With HSE06 on r2SCAN geometries, we obtain for the recoil ejection of GeH from the surface of Si0.5Ge0.5(100), with OH on each dimer's Si and H on its Ge, on alternate sides of the row (kick along the outward normal to the group GeH as a whole, which has 1 Ge-Ge and 2 Ge-Si bonds to the surface and whose Ge lies 2.12 Å below the highest atom, 1.22 nm² cell at 0 K) (remark: not checked against measurements) an energy to remove a neutral GeH fragment to infinity without any relaxation of 6.17 eV.
Calculations on an H atom (neighbours Zn at 1.66 Å (which has 3 O), In at 2.03 Å (5 O); nearest O at 2.49 and 2.69 Å) at an O vacancy holding one H (charge -1; as H on metal; the missing O was bonded to 2 In and 2 Zn; nearest metals Zn at 1.6 Å, Zn at 2.2 Å, In at 2.3 Å, In at 2.6 Å and Zn at 3.1 Å) in amorphous InGaZnO4 with DFT-r2SCAN (remark: such values missed their lab check, which had only other elements; a learned potential made the glass; it may ionize in a larger cell; metals trap two of the electrons, and in HSE06 such forms are almost never as stable as charge +1; includes a lasting rearrangement of the glass) yield a quadrupolar coupling C_Q(²H) of 0.046 MHz and an electric field gradient asymmetry parameter of 0.67.
With r2SCAN+rVV10, we obtain for W(CO)6 adsorbed on a full inhibitor layer of (dimethylamino)trimethylsilane (bound by SiMe3(NMe2) + H* → SiC3H9* + C2H7N; 2.8 per nm²) on amorphous SiO₂ with 4.1×10¹⁴ OH/cm² (1.45 nm² supercell) (remark: not checked against measurements; one patch of a glass that a learned potential made; the slab has a lower form) an energy change on adsorption of the intact molecule (negative if bound) of -0.55 eV.
Calculations on O-doped Σ5 (210)[001] symmetric tilt grain boundary in fcc Ir (interstitial segregant, 6.05 atoms/nm² of boundary) with DFT-r2SCAN (remark: the solute changed the boundary's structure) yield a shortest O–Ir interatomic distance of 1.96 Å, an O solute Bader net charge of -0.89 e and a dilation normal to the GB plane relative to the clean GB of 0.36 Å.
With transition-state theory on r2SCAN+rVV10, we obtain for the reaction [C6H5S]* + HfCl4 → Cl* + [C6H5S]HfCl3 at a full inhibitor layer of benzenethiol (bound by PhSH + OH* → C6H5S* + H2O; 4.2 per nm²), less one molecule per cell, on amorphous HfO₂ with 6.7×10¹⁴ OH/cm² (surface cell area 1.19 nm², p = 10 Pa) (remark: not checked against measurements; in the adsorbed product the ligand only bridges to the surface; one patch of a glass that a learned potential made; with estimated vibrations) a k_B T² d ln k_des/dT for the gaseous product at 250 °C of 0.92 eV, a log10(A_des / s⁻¹) for the gaseous product at 250 °C of 20.0 and a log10 of the first-order rate constant for desorption of the gaseous product in s⁻¹ at 250 °C of 11.2.
Calculations on Co on Rh's site in Rh in Fm-3m with RPBE on r2SCAN geometries (remark: not checked against measurements) yield a dissolution energy of Co, referenced to bulk Co of 0.24 eV.
Calculations on H transfer to the surface, SiHOC(CH₃)(CHC(CH₃)(O))* → SiOC(CH₃)(CHC(CH₃)(O))* + H*, on Cu(111) with RPBE//rev-vdW-DF2 (remark: not checked against measurements) yield a ΔE_r (each adsorbed species calculated separately) of -0.01 eV.
Calculations on Sb on Ga's site in β-Ga2O3 in C2/m (octahedral Ga site, neutral, 1e20 defects/cm³) with HSE06 (partly with r2SCAN force constants) + T-matrix and Boltzmann transport (remark: the same calculation in r2SCAN missed its lab check; the longest shear waves are probably too slow) yield an average defect scattering rate of 1 THz phonons from mass contrast alone of 0.048 ns⁻¹.
With optB88-vdW//r2SCAN+rVV10, we obtain for the reaction [C4H9O3P]H* + MoO2Cl2 → [C4H9O3P]MoOCl2(OH)* at a full inhibitor layer of butylphosphonic acid (bound by BuPO3H2 → PC4H10O3* + ½ H2; 5.9 per nm²) on bare Mo(110) (1.54 nm² cell) (remark: not checked against measurements; a higher saddle may lie on the way; the adsorbed precursor is ionized, so this holds only at about one per cell) an activation barrier from the adsorbed state of 3.02 eV.
Calculations on Na hopping between interstitial positions in bixbyite In₂O₃ (path: the lowest for long-range travel, charge +1) with DFT-HSE06 (remark: a rival form or path lies close; not checked against measurements) yield a migration volume ΔV_m = ∂E_m/∂P of 5.6 Å^3, a dE_m/dε for in-plane biaxial strain, (001) plane (ε > 0 in tension, min. over orientations) of -96 meV/%, a maximum ∂E_m/∂ε_biax over orientations, (001) plane, tensile strain positive of -16 meV/%, a lowest (signed) strain coefficient of the migration energy among orientations, under uniaxial tension along [110] of -97 meV/% and a maximum strain derivative of the migration barrier over orientations, uniaxial stress along [110] (tensile strain positive) of 47 meV/%.
Calculations on a C atom (bonded to 3 H and C; one of 8 alike) of intact adsorbed Ti(OiPr)4 on β-Si3N4(0001) with 6.0 NH2 and 6.0 NH per nm² (coverage 0.67 per nm²) with HSE06 ΔSCF on r2SCAN+rVV10 geometries (remark: its lab check passed, but had no case like this) yield a BE(C 1s) relative to E_vac of the surface prior to adsorption (single-line experimental calibration) of 289.02 eV.
With r2SCAN+rVV10//rev-vdW-DF2, we obtain for the decomposition of surface-bound CH₃I to surface-bound CH₃ and iodine adatom on Ni(111) (remark: not checked against measurements) a ΔE_r (each adsorbed species calculated separately) of -1.82 eV.
Calculations on Rhᵢ in Si (M_tot = 2 μ_B at q = +1, M_tot = 1 μ_B at q = 0) with DD-r2SCAN + one-dimensional multiphonon theory with HSE06 coupling (remark: from an extrapolated curve; such values missed their lab check badly, and real capture can be far faster) yield a direct MPE hole capture cross section at room temperature (initial charge 0) of 9.1e-15 cm².
Calculations on the reaction Ru(CH2CHCHCH2)(PhEt)* → Ru(PhEt)* + CH2CHCHCH2* on Ru(0001) (PhEt: ethylbenzene) with harmonic transition-state theory on rev-vdW-DF2 (remark: this method missed its lab check on barriers; DFT didn't follow the whole path) yield a log10 k_fwd (s⁻¹) at 200 °C of 7.8, a log10 k_fwd (s⁻¹) at 300 °C of 8.7, a log10 k_fwd (s⁻¹) at 400 °C of 9.2, a base-10 logarithm of the per-site reverse rate constant in s⁻¹ at 300 °C and unit coverages of 0.7 and a log10 of the reactive uptake coefficient per gas-surface collision at T = 300 °C of 0.0.
With r2SCAN+rVV10//rev-vdW-DF2, we obtain for the reaction SiFI2* → SiI2* + F* on Si-terminated NbSi2(10-12) (remark: the same calculation in rev-vdW-DF2 missed its lab check) a reaction barrier measured from the adsorbed reactant of 0.65 eV.
With ωB97X-D3(BJ), we obtain for gaseous AlBr3(NHMe2) (name: tribromo(dimethylamine)aluminium) a Hirshfeld charge of the aluminum atom of 0.33 e, a Hirshfeld partial charge on each bromine atom of -0.23 e and a Hirshfeld charge on the dimethylamine ligand of 0.34 e.
Calculations on O-site vacancy in 1:1 In:Ga amorphous oxide (cation atomic ratio) (mean of the samples) with DFT-r2SCAN (remark: a learned potential made the glass; not checked against measurements) yield a percolation threshold energy for long-range hopping above the most stable site, charge state +2 of 1.40 eV.
Calculations on monoclinic ZrO₂ (P21/c) alloyed with Ce at 12.5% of the metal sites (lattice-matched to the polar phase's (001) plane under 0% biaxial strain, own minimum-energy orientation, cation disorder from a single Zr₂₈Ce₄O₆₄ SQS) with DFT-PBEsol (remark: not checked against measurements) yield a mean static relative permittivity at constant strain of 22.3, a clamped static out-of-plane κ for the long axis along the film normal and the 2-fold axis in the film plane of 18.9, a direction-averaged optical permittivity of 5.60, a smallest principal value of ε_r^S (static) of 18.7, a middle eigenvalue of the static dielectric tensor at fixed strain of 23.5 and a maximum principal value of the clamped static dielectric tensor (constant strain) of 24.7.
With HSE06 on r2SCAN geometries, we obtain for an O atom (neighbours Ga at 1.84 Å (which has 4 O), Ga at 1.92 Å (4 O), Zn at 2.03 Å (4 O); 2.14 Å from the defect) at an O vacancy (charge 0; the missing O was bonded to 1 In, 2 Ga and 1 Zn; nearest metals Ga at 1.6 Å, In at 1.7 Å, Ga at 2.1 Å, Zn at 2.5 Å and Zn at 3.6 Å) in amorphous mixed oxide of indium, gallium and zinc in the atomic proportions 1:2:1 (remark: such values missed their lab check; a learned potential made the glass) a ¹⁷O quadrupolar coupling constant C_Q of 6.12 MHz and an electric field gradient asymmetry parameter of 0.62.
Calculations on the potassium–krypton neutral-atom pair in isolation (pair energy minus the sum of the isolated-atom energies, lowest state found) with scalar-relativistic PBE0 (remark: not checked against measurements) yield an interaction potential at an internuclear distance of 3.25 Å of 0.112 eV and an interaction potential at an internuclear distance of 3.5 Å of 0.062 eV.
With PBE0-D3(BJ)//ωB97X-D3(BJ), we obtain for gaseous Nb(OEt)2⁺ (triplet, cation of: diethoxoniobium) (remark: the singlet is spin-contaminated, so the true gap is probably about twice this) an electronic energy difference (singlet minus triplet) of 0.40 eV.
Calculations on Li2AuGe in F-43m (r2SCAN structure) with LAK yield a ballistic conductance per unit area across the (001) plane of 0.682 ×10¹⁵ S/m², a ballistic conductance per unit area across the (110) plane of 0.678 ×10¹⁵ S/m² and a ballistic conductance per unit area across the (111) plane of 0.692 ×10¹⁵ S/m².
Calculations on gaseous WHF3 (name: trifluorohydridotungsten) with B2GP-PLYP-D3(BJ)//ωB97X-D3(BJ) (remark: the singlet is spin-contaminated, so the true gap is probably about twice this) yield an electronic energy difference (singlet minus triplet) of 0.39 eV.
With ωB97M-V with measured sublimation enthalpies and rev-vdW-DF2's formation energy of the solid, we obtain for the reaction Rh(C2H4)2Cp(g) + 2 AlH(CH3)2(g) → RhAl(s) + AlCp(g) + 1/3 CH2CHCCH(g) + 2 C2H4(g) + H2(g) + 8/3 CH4(g) (remark: this method missed its lab check) a reaction enthalpy at 298 K of -2.73 eV.
Calculations on antipolar orthorhombic (Pbca) HfO2 with Sc on 6.25% of the cation sites and compensating vacancies on 1.56% of the O sites (stress-free, one quasi-random Hf30Sc2O63 cell) with DFT-r2SCAN (remark: not checked against measurements) yield a total energy relative to the ferroelectric orthorhombic phase (Pca21) of -12.4 meV per formula unit.
Calculations on the GeH₄/CoSi₂(111) adsorption system, bare substrate with Si-Co-Si trilayer termination (undissociated, 0.91 molecules/nm²) with rev-vdW-DF2 (remark: not checked against measurements; at best metastable, as a reacted form is lower in r2SCAN+rVV10) yield an electronic adsorption energy ΔE_ads, exothermic negative of -0.20 eV.
Calculations on Mg and Hf co-doped wurtzite AlN (16.7% and 16.7% of cation sites, respectively) (fully relaxed Al₃₂Mg₈Hf₈N₄₈ supercell, one special quasi-random structure) with DFT-HSE06 yield a static dielectric tensor component ε_11 = ε_22 at constant strain (3 ∥ c) of 8.83 and an ε_∥(0) for E ∥ c at fixed strain of 12.02.
Calculations on trimethylaluminium adsorbed on a full inhibitor layer of (dimethylamino)trimethylsilane (bound by SiMe3(NMe2) + H* → SiC3H9* + C2H7N; 2.7 per nm²), less one molecule per cell, on amorphous Al₂O₃ with 7.2×10¹⁴ OH/cm² (surface cell area 1.11 nm², p = 10 Pa) with transition-state theory on optB88-vdW//r2SCAN+rVV10 (remark: not checked against measurements; one patch of a glass that a learned potential made; the slab has a lower form; with estimated vibrations) yield a log10 θ_mol,eq (fractional, non-reactive) at 250 °C of 0.0.
Calculations on Al in Fm3̄m (compressed along the [100] axis, cell otherwise free to relax) with DFT-r2SCAN yield an energy increase ΔE over the unstrained state at 0.8% compressive strain of 0.3 meV per atom, an energy increase ΔE over the unstrained state at 2% compressive strain of 2.0 meV per atom, an energy increase ΔE over the unstrained state at 4% compressive strain of 8.5 meV per atom, an energy increase ΔE over the unstrained state at 6% compressive strain of 19.3 meV per atom, an energy increase ΔE over the unstrained state at 8% compressive strain of 33.8 meV per atom and an energy increase ΔE over the unstrained state at 10% compressive strain of 51.9 meV per atom.
With DFT-r2SCAN, we obtain for the antiphase boundary on (110) in GaAs in F-43m (after sliding sideways from the ideal structure, with 2×10²⁰ free holes per cm³) (remark: not checked against measurements) a fault energy per unit area of 466 mJ/m².
With ωB97M-V/SMD//B3LYP-D4, we obtain for the aqueous cleavage of the Si-N bond of Si(NH2)2(OH)-NHSiH3 (a cluster model of silicon nitride) by NH2O⁻ (3 further explicit waters, etchant at 1 mol/L, associative path) (remark: this method missed its lab check) an electronic energy of the exit-channel complex relative to the separated-reactant asymptote of -77.9 kJ/mol.
With DFT-r2SCAN, we obtain for F on O's site in amorphous In-Ga oxide (In:Ga = 1:5) (Fermi level at the conduction band minimum, against ½F2 and ½O2) (remark: a learned potential made the glass; not checked against measurements) a SD of E_form over sites (charge state +1) of 0.44 eV.